Computed values

When a free-standing (001) slab of tetragonal (P42/nmc) ZrO2 with 3 cation layers (3.6 x 3.6 x 5.2 Å reference cell for hkl, uncovered surfaces) is calculated with r²SCAN+rVV10 (remark: not checked against measurements; the k-mesh can miss a band edge), the electron affinity from the bulk CBM, averaged over both surfaces is 3.31 eV. We ran r²SCAN+rVV10 on an unsupported 5-cation-layer HfO2 (111) slab cleaved from the cubic Fm-3m phase (at -1.5% biaxial strain, bare, held to its symmetry) (remark: not checked against measurements; keeps its phase only while its symmetry is held; the k-mesh can miss a band edge) and found that its electron affinity from the bulk CBM, averaged over both surfaces is 2.99 eV. We ran HSE06 on r²SCAN+rVV10 geometries on a Pca2_1 Hf0.5Zr0.5O2 (011) slab in vacuum (8 cation layers) (polar axis c, Hf and Zr in alternate planes, at -1.5% biaxial strain, with 1 × (OH⁻ added on the positive face and H⁺ added on the negative face) per 36 Å² cell) (remark: not checked against measurements; sensitive to the arrangement of H; the k-mesh can miss a band edge) and found that its E_vac − E_CBM(bulk) at the positive polar face is 2.33 eV and its χ (bulk CBM, P⁻ surface) is 1.24 eV.